Simulation summary

Calculations on the (11$\bar{2}$0) surface plane of 2H-GaP (thickness t = 7.7 Å) with LDA yield a valence band maximum below the vacuum level of 5.57 eV. As measured, GaP (F-43m) has an ionisation energy of 6.01 eV. Calculations on Ga$_{6}$Nb$_{12}$BC$_{5}$ [P$\bar{3}$1m] with SevenNet-l3i5 (machine-learned potential) yield a ΔH$_{f}$ of -0.54 eV atom⁻¹. Calculations on the Hg$_{Cd}$ defect in Cd$_{4}$Pt$_{2}$Ba [P4$_{2}$/mnm] (1 out of 16) with r²SCAN+D3(BJ) yield a substitution energy E$_{sub}$ of 0.15 eV. With r2SCAN, we obtain for Al$_{3}$PdSc$_{3}$Si$_{2}$ [P$\bar{6}$2m] a V/N of 17.1 Å³/atom. Calculations on the (11$\bar{2}$0) surface plane of MgCa$_{5}$ [P$\bar{6}$m2] (thickness t = 5.7 Å) with r2SCAN yield a workfunction of 2.83 eV. With SCAN, we obtain for Sn$_{2}$Ru$_{2}$LaCa [P4mm] a N(E) within ~0.4 eV of E$_{F}$ of 0.525 states/eV per atom. Calculations on the (110) surface of Fe2Al [I41/amd] (6.3 Å film) with HISS yield a N(E) within ~0.2 eV of E$_{F}$ of 0.235 states/eV per atom, a spin polarization near the Fermi level of 15.10 % and a largest local magnetic moment (spin contribution) of 3.220 Bohr magnetons. With MACE-MPA-0+D3(BJ) (machine-learned potential), we obtain for Sb$_{4}$O$_{7}$ [P$\bar{1}$] a V/N of 14.8 Å³/atom. Calculations on the (001) surface of BaCuGa2 [Cmcm] (10.6 Å film) with PBEsol yield a surface energy γ of 0.95 J/m². With r2SCAN, we obtain for cubic NbBaO$_{3}$ an a-axis lattice constant of 4.099 Å, a density of 6.708 g cm⁻³, a mean NN distance of 2.219 Å and an average distance between Nb and its 6 nearest neighbours of 2.050 Å. Experimentally, it has a = 4.085 Å (perovskite, first of two samples, powder diffraction). Calculations on Ag substituting for Hg in MgHgTe2 [Pmn21] (1 in 8) with TM (remark: doubtful: it includes the strain energy of another functional's geometry) yield a substitution energy E$_{sub}$ of 0.83 eV. Calculations on the (0001) surface of Sr3RhN3 [P63/m] (7.9 Å film) with PBEsol yield a surface energy γ of 0.71 J/m². With SevenNet-l3i5 (machine-learned potential), we obtain for In$_{2}$Zr$_{4}$N [I4$_{1}$/amd] a lowest optical phonon frequency at Γ (imaginary shown as negative) of 47.94 1/cm. Calculations on Mg6SSe5 [P31m] with PBEsol+D3(BJ) yield a V/N of 25.3 Å³/atom. Calculations on the (11-20) surface of CaPdAgZn [R3m] (4.4 Å film) with HSE06 (remark: doubtful: it includes the strain energy of another functional's geometry) yield a surface energy γ of 0.82 J/m². Calculations on the (11$\bar{2}$0) surface plane of ScInO$_{3}$ [R3m] (thickness t = 6.8 Å) with HSE06 yield a calculated band gap E$_{g}$ of 3.87 eV.